r2SCAN predicts that hydrogen interstitial (H_i) in a-InGaZnO₄ quenched at a rate of 3 K/ps (168-atom model no. 5) (remark: a learned potential made the glass; not checked against measurements) has a mean energy over all O sites, relative to the most stable form found (charge +1) of 0.75 eV and a standard deviation of the energy over all O sites (charge +1) of 0.34 eV.